LAK predicts that Li4Tl2CTe [No. 166] (remark: doubtful: it includes the strain energy of another functional's geometry) has a ΔHf of 0.2 eV atom⁻¹.
PBE gives MgZn2O3 [No. 44] (uniaxially strained by +1% along [010]) a volume of 12 Å^3/atom.
LDA predicts that NbMoAl10 [No. 148] has a density of states within about 0.4 eV of the Fermi energy of 0.225 states/eV per atom.
PBEsol gives Na2MgZnAs2 [No. 115] (-1% (001) biaxial strain) a calculated energy band gap of 0.5 eV.
r2SCAN0 predicts that Tl3VSe4 [No. 217] has a calculated energy band gap of 3.1 eV.
rSCAN predicts that Au2BiSn [No. 187] has a ΔHf of 0.0 eV atom⁻¹.
PBEsol predicts that MgSiN2 (magnesium silicon nitride) [No. 156] (at the lattice parameters of MgGeN2) has a calculated energy band gap of 1.0 eV. As measured, unstrained MgSiN2 (Pna21) has a band gap of 5.6 eV (X-ray emission and absorption).
PBEsol predicts that Ce2TeS [No. 123] ((100) in-plane biaxial strain of +1%, no out-of-plane cell relaxation) (remark: doubtful) has a net magnetic moment μ of 0.4 μB/atom.
GLLB-SC gives GeO2 (germania) [No. 15] a conduction-band effective mass of 0.51 m_e.
LDA predicts that TiSn3Te8 [P-3m1] (remark: doubtful: it includes the strain energy of another functional's geometry) has a ΔHf of -0.2 eV atom⁻¹.
PBE gives SnSiO4 [No. 65] (under +1.5% shear between [010] and [100]) a conduction-band effective mass of 0.27 m_e.
PBE predicts that In4As3P [No. 215] (+2.4% (001) biaxial strain) (remark: doubtful: differences from other cells or methods may come from unequal k-meshes, smearings or other settings) has a lowest optical phonon frequency at Γ (imaginary shown as negative) of 52.14 cm⁻¹.
MACE-MPA-0 (machine-learned potential) predicts that Mn3Fe3Sn2N2 [No. 115] has a volume of 12 Å^3/atom.
AM05 predicts that Na2TaNbO6 [No. 146] (+0.75% (0001) biaxial strain) (remark: doubtful) has a direction-averaged hole mass mh (harmonic mean) of 2.696 m_e.
SevenNet-0 (machine-learned potential) gives Zr2VCN2 [P-3m1] a bulk elastic modulus of 271 GPa.
PBEsol predicts that GaAlBi2 [No. 156] (uniaxially strained by -4.5% along [0001]) has a volume of 31 Å^3/atom.
PBEsol gives NbW2TiSe8 [No. 156] a density of states within about 0.4 eV of the Fermi energy of 0.348 states/eV per atom.
PBEsol predicts that Fe3Co2Ni [No. 123] has a unit-cell parameter a of 2.839 Å, a c-axis lattice parameter of 8.182 Å, a ρ_calc of 8.666 g/cm³ and an average nearest-neighbour interatomic distance of 2.421 Å.
PBE+D3(BJ) predicts that GeSi3O8 [No. 143] (uniaxially strained by -1.6% along [0001]) has a direction-averaged hole mass mh (harmonic mean) of 1.886 m_e.
r2SCAN gives AuCuNiSn [No. 31] a density of states within about 0.2 eV of the Fermi energy of 0.425 states/eV per atom.
MACE-MPA-0 (machine-learned potential) gives IrCo2Ni [P4/mmm] (at 4 GPa) a volume of 12 Å^3/atom.
PBEsol predicts that a sheet of SnS2 (+4.5% biaxial strain in its plane) has an E_vac − E_CBM of 5.4 eV.
PET-OMAD-S+D3(BJ) (machine-learned potential) gives Mo3SnS5Se3 [No. 156] a modulus of rigidity (Hill average) of 41.45 GPa, a Young's modulus (Voigt–Reuss–Hill average) of 103.3 GPa, a C11 of 195.2 GPa, a C12 of 54.35 GPa, a C13 of 20.52 GPa and a C33 of 87.19 GPa.
GFN1-xTB (tight binding) gives SnSi3 [No. 42] (+0.75% (010) biaxial strain) a volume of 26 Å^3/atom.
PBE predicts that LuNbO4 (lutetium niobate) [No. 65] has a bulk elastic modulus of 176 GPa.
PBE predicts that LiCoO2 [P4/mmm] (remark: doubtful) has a density of states within about 0.2 eV of the Fermi energy of 0.638 states/eV per atom and an energy difference ΔE with respect to the R-3m phase of 197.6 meV per atom.
PBEsol gives rocksalt strontium telluride [No. 225] (+1.5% (001) biaxial strain) (remark: doubtful) a conduction-band effective mass of 0.35 m_e.
PET-MAD-S 1.6 (machine-learned potential) gives ZrTi3Si8 [No. 38] (uniaxially strained by -0.75% along [100]) a volume of 15 Å^3/atom.
PBEsol gives Li2BaSrBr6 [No. 123] a volume of 26 Å^3/atom.
PBEsol gives GaAlAsSb [No. 25] (-3% (001) biaxial strain) (remark: doubtful: the gap is so narrow that the bands may be crossed or inverted) a calculated minimum direct energy gap of 0.338 eV.
PBE+U predicts that Sb2Ni4O9 [No. 4] has a volume of 13 Å^3/atom.
PBEsol predicts that NaPb [No. 123] has a lowest optical phonon frequency at Γ (imaginary shown as negative) of 101.7 cm⁻¹.